First-principles data

HISS+SOC run on Cs2PdH2 (space group Pnnm), (001) facet, 16.3 Å slab finished: theoretical Eg (direct) = 2.469 eV
HSE06 run on Ba4Bi2O (space group I4mm), (100) facet, 5.2 Å slab (remark: doubtful: the cells may differ in a second way, such as a distortion that only some of them made, so their differences needn't come from the stated change) finished: theoretical Eg (direct) = 0.946 eV
GW (G₀W₀@r²SCAN) run on ordered GeSe0.5Te0.5 (space group Pmc21) finished: theoretical Eg (direct) = 1.089 eV
mBEEF run on KAuCl2 (space group C2/m) finished: theoretical Eg (direct) = 4.239 eV
OFR2 run on magnesium tungsten oxide (space group C2/c) finished: theoretical Eg (direct) = 4.031 eV; vs experiment: MgWO4 (wolframite, P2/c): band gap 4.06 eV (direct, optical absorption)
PBEsol run on Sn2Se3 (space group Pnma), (001) surface, 14.3 Å film (remark: doubtful: the gap is so narrow that the bands may be crossed or inverted) finished: theoretical Eg (direct) = 0.201 eV
LDA run on Ca2SnTe3 (space group P-3m1), (11-20) facet, 11.1 Å slab finished: theoretical Eg (direct) = 0.733 eV
HSEsol+SOC run on cadmium sulphide (space group Pmmn), (010) facet, 6.4 Å slab finished: theoretical Eg (direct) = 2.604 eV; vs experiment: bulk CdS (P63mc): band gap 2.4 eV (bulk)
HSE12 run on Sr2SbBr (space group R-3m), (11-20) facet, 9.5 Å slab finished: theoretical Eg (direct) = 1.649 eV
HISS run on YScCSe (space group R3m), (11-20) surface, 7.1 Å film finished: theoretical Eg (direct) = 2.091 eV
HISS+SOC run on BaSrMgAs2 (space group Cmc21) finished: theoretical Eg (direct) = 1.951 eV, hole effective mass (harmonic mean over directions) = 0.439 m_e
HSE06 run on niobium sesquioxide (space group R-3) finished: theoretical Eg (direct) = 0.733 eV